{"compound": "CsHf8Nb8Si16Sb9Te7", "space_group": "P4mm", "method": "r2SCAN+rVV10", "density [g/cm3]": 6.86, "E_compound − E_competing phases [meV/atom]": 49, "cohesive energy [eV atom⁻¹]": 5.28, "DOS at EF [per eV per atom]": 0.24}
{"compound": "tetragonal B2CdPt4Tl", "space_group": "I-42m, No. 121", "system": "face: (0 0 1)", "method": "PBEsol, with faces that a learned potential relaxed and DFT didn't", "nanoparticle formation energy ΔEf at a size of 5 nm, using slab models relaxed only with a machine-learned interatomic potential [eV atom⁻¹]": 0.018}
{"compound": "ScP2O2N3", "space_group": "P21/c", "method": "DFT-r2SCAN", "heat of formation [eV atom⁻¹]": -1.76}
{"compound": "GaZr4N4", "space_group": "R3m", "system": "(01-18) surface", "method": "DFT-r2SCAN", "surface energy γ [J/m²]": 1.40}
{"compound": "rhombohedral C18Nb6O2Zr13", "space_group": "R-3m, No. 166", "system": "(0001) surface plane", "method": "DFT-r2SCAN", "E_ads(F) from r2SCAN [eV]": -3.04}
{"compound": "tetragonal AlRe5V3W", "space_group": "I4/mmm, No. 139", "system": "(102) surface plane", "method": "DFT-r2SCAN", "vacuum work function [eV]": 4.57}
{"compound": "trigonal Hf2NZr6", "space_group": "P-3m1, No. 164", "system": "(01-18) surface plane", "method": "DFT-r2SCAN", "vacuum work function [eV]": 3.36}
{"compound": "InGa2Te3", "space_group": "C2/m", "method": "DFT-HSE06", "calculated Eg^dir [eV]": 1.86}
{"compound": "orthorhombic IrMgNi", "space_group": "Imma, No. 74", "system": "V_Mg^{×}", "method": "DFT-r2SCAN", "ΔM_tot per vacancy [Bohr magnetons]": 0.00}
{"compound": "rhombohedral Cu2MnSe8Ti3", "space_group": "R-3m, No. 166", "method": "DFT-r2SCAN", "net magnetic moment μ [μ_B/atom]": 0.35}
{"compound": "LuBiS3", "space_group": "C2/m", "method": "r2SCAN+rVV10", "incompressibility [GPa]": 37}
{"compound": "monoclinic Al8Cu9Rh", "space_group": "P2/c, No. 13", "method": "DFT-r2SCAN", "heat of formation [eV atom⁻¹]": -0.33}
{"compound": "rhombohedral Ba2CaCu2Si2", "space_group": "R-3m, No. 166", "method": "r2SCAN+rVV10", "exfoliation energy (E_exf) [meV/Å²]": 38.6, "exfoliation energy without dispersion correction [meV/Å²]": 30.0}
{"compound": "monoclinic Ba4HfMn3O32P8", "space_group": "C2/m, No. 12", "method": "r2SCAN+U", "remark": "the magnetic order is undecided", "net magnetic moment μ [μ_B/atom]": 0.06}
{"compound": "hexagonal BiFe4Ga", "space_group": "P-62m, No. 189", "method": "DFT-r2SCAN", "net magnetic moment μ [μ_B/atom]": 1.71}
{"compound": "rhombohedral AlBiO6SrTi", "space_group": "R3, No. 146", "method": "DFT-r2SCAN", "calculated Eg^dir [eV]": 3.49}
{"compound": "orthorhombic Al2Cd2O5", "space_group": "Ima2, No. 46", "system": "(211) surface plane", "method": "DFT-r2SCAN", "surface energy γ [J/m²]": 1.33}
{"compound": "monoclinic Se2Sn", "space_group": "C2/m, No. 12", "system": "(201) surface plane", "method": "r2SCAN+rVV10", "surface energy γ [J/m²]": 0.18}
{"compound": "orthorhombic AlB4Fe4", "space_group": "Immm, No. 71", "system": "(010) surface plane", "method": "DFT-r2SCAN", "vacuum work function [eV]": 4.35}
{"compound": "orthorhombic ReSi10W4", "space_group": "Immm, No. 71", "system": "H_i", "method": "DFT-r2SCAN", "E_bind (single H interstitial) [eV]": -1.92, "volume occupied by a single inserted H atom [Å3]": 3.6, "change in total magnetization of the cell upon insertion of one H atom [Bohr magnetons]": 0.00}
{"compound": "trigonal Bi2S", "space_group": "P-3m1, No. 164", "method": "r2SCAN+rVV10", "shear modulus of elasticity [GPa]": 18, "Young modulus [GPa]": 46}
{"compound": "trigonal Li10N9Zn8", "space_group": "P31m, No. 157", "method": "DFT-r2SCAN", "density [g/cm3]": 4.65, "E_compound − E_competing phases [meV/atom]": 16, "cohesive energy [eV atom⁻¹]": 3.00, "DOS at EF [per eV per atom]": 0.19}
{"compound": "tetragonal CuInSe2", "space_group": "P-4m2, No. 115", "method": "r2SCAN+rVV10", "net magnetic moment μ [μ_B/atom]": 0.00}
{"compound": "monoclinic AgCuS4SiZn", "space_group": "P21/c, No. 14", "method": "DFT-HSE06", "calculated bandgap energy [eV]": 2.91}